Calculated properties

At the r²SCAN on HSE06 geometries level, interstitial Hf in diamond cubic Si (Fd-3m) (charge +1, spin 3/2, about Td symmetry, nucleus: Si with 4 Si at 2.35 to 2.36 Å, 6.1 Å from the atom with the most spin, mean of 24 alike) (remark: the isotropic part lacks core polarization) shows a ²⁹Si isotropic hf coupling (A$_{xx}$ + A$_{yy}$ + A$_{zz}$)/3 of -2.79 MHz and a ²⁹Si dipolar hyperfine coupling T (A∥ = a$_{iso}$ + 2T) of -0.33 MHz.
According to DD-PBE0 on HSE06 geometries, carbon replacing nitrogen neighboring germanium replacing silicon in β-Si$_3$N$_4$ (charge 0, spin 1/2, on the N site with 3 Si at a mean 1.73 Å, about Cs symmetry, nucleus: Si with 3 N at 1.73 Å and 1 C at 1.80 Å, 1.8 Å from the atom with the most spin, mean of 2 alike) (remark: the isotropic part lacks core polarization) has a ²⁹Si isotropic hf coupling (A$_{xx}$ + A$_{yy}$ + A$_{zz}$)/3 of 37.5 MHz and a ²⁹Si dipolar hyperfine coupling T (A∥ = a$_{iso}$ + 2T) of -1.27 MHz.
At the HSE06 hybrid DFT level, germanium replacing silicon neighboring a hydrogen interstitial defect in 4H-SiC (4H polytype, charge 0, spin 1/2, on the quasi-cubic site of Si, about Cs symmetry, nucleus: Si with 4 C at 1.87 to 1.89 Å, 3.97 Å from the atom with the most spin, mean of 2 alike) (remark: this charge is never the stable one; the isotropic part lacks core polarization) shows a ²⁹Si isotropic hf coupling (A$_{xx}$ + A$_{yy}$ + A$_{zz}$)/3 of -29.7 MHz and a ²⁹Si dipolar hyperfine coupling T (A∥ = a$_{iso}$ + 2T) of -3.12 MHz.
According to PBEsol on HSE06 geometries, fluorine replacing oxygen neighboring a silicon vacancy in sinoite (Si$_2$N$_2$O) (charge -1, spin 1, about C1 symmetry, nucleus: Si with 1 O at 1.63 Å and 3 N at 1.69 to 1.74 Å, 1.69 Å from the atom with the most spin) (remark: the isotropic part lacks core polarization) has a ²⁹Si isotropic hf coupling (A$_{xx}$ + A$_{yy}$ + A$_{zz}$)/3 of 11.1 MHz and a ²⁹Si dipolar hyperfine coupling T (A∥ = a$_{iso}$ + 2T) of -1.09 MHz.
According to HSE06 hybrid DFT, a fluorine interstitial defect in α-quartz SiO$_2$ (P3$_2$21, #154) (charge 0, spin 1/2, about C1 symmetry, nucleus: Si with 1 F at 1.62 Å and 4 O at 1.62 to 2.04 Å, 2.04 Å from the atom with the most spin) (remark: the isotropic part lacks core polarization) has a ²⁹Si isotropic hf coupling (A$_{xx}$ + A$_{yy}$ + A$_{zz}$)/3 of 9.38 MHz and a ²⁹Si dipolar hyperfine coupling T (A∥ = a$_{iso}$ + 2T) of -0.54 MHz.
According to r²SCAN on HSE06 geometries, a silicon vacancy neighboring a hydrogen interstitial defect in zinc-blende Si$_{0.5}$Ge$_{0.5}$ (an ordered alloy, charge -2, spin 1/2, about Cs symmetry, nucleus: Si with 4 Ge at 2.40 to 2.43 Å, 4.47 Å from the atom with the most spin, mean of 2 alike) (remark: rough, as it's sensitive to the k-mesh; the isotropic part lacks core polarization) has a ²⁹Si isotropic hf coupling (A$_{xx}$ + A$_{yy}$ + A$_{zz}$)/3 of -10.8 MHz and a ²⁹Si dipolar hyperfine coupling T (A∥ = a$_{iso}$ + 2T) of -1.71 MHz.